Computed values

We ran MACE-MPA-0 (machine-learned potential) on Sc2Ru3Co [R-3m] and found that its formation enthalpy is -0.3 eV per atom.